Crystal  System  Method  Remark  Lower-bound log₁₀ uptake-rate ratio, TiN(100)/SiO₂, at 150 °C  Upper estimate of the log10 relative uptake rate, TiN (100) versus SiO₂, at 150 °C
bare TiN(100) versus amorphous SiO₂ with 4.1 OH per nm²  initial uptake of bis(tert-butylimido)bis(dimethylamido)molybdenum after the inhibitor trimethoxy(propyl)silane (100 Pa; a full layer wherever it stays), gas-phase precursor at a pressure of 10 Pa  transition-state theory on r²SCAN+rVV10 (no better than guessing on published processes)  this method missed its lab check on sticking probabilities; first steps on ideal surfaces, not a film's selectivity; one patch of a glass that a learned potential made; the limits are for a further step that takes 1 s or no time; the slab has a lower form; this approach missed its lab check on selectivity; uptake on SiO2 may be too high; uptake on TiN(100) may be too high  -27.8  -24.6